formula, system, theory, remark, result
α-cristobalite SiO2(101) with 4.9 single silanols per nm², "band of the Hf-O stretch of OH bonded to Hf (mixed with the bend of OH bonded to Hf; the 3rd highest in wavenumber of 3 such; 2 modes per cell) at the reacting site before the step Hf-O-H* + AlMe3 → Hf-O-AlMe2* + CH4 (earlier: HfCl4 binds at O-H and loses Cl as HCl, then H2O replaces the grafted group's Cl with OH, releasing HCl (three times)), 1.6 nm² cell", r²SCAN+rVV10, -, ⟨d⟩ of the stretching bonds 2.016 angstrom; longitudinal interatomic force constant (Cartesian IFC) of the bond 15.1 eV/Å²; contrib. of named motion to band 61 %
otherwise H-terminated Si(110), "band of the Si-Cl stretch of Cl bonded to Si (mixed with the motion of the slab's own bonds; one mode per cell) at the reacting site after the step BCl3(g) → BCl2* + Cl* (at two bonded surface atoms (bare Si and bare Si)), A_cell = 1.3 nm²", PBEsol, the product may have lower forms, ⟨d⟩ of the stretching bonds 2.097 angstrom
pristine Mo(110) slab, "band of the antisymmetric C-H stretch of CH3 bonded to C (the 3rd highest in wavenumber of 3 such; one mode per cell) at the reacting site after the step ZnEt2 → ZnEt* + Et*, A_cell = 1.1 nm²", r²SCAN+rVV10, the product may have lower forms, ⟨d⟩ of the stretching bonds 1.098 angstrom; longitudinal interatomic force constant (Cartesian IFC) of the bond 28.3 eV/Å²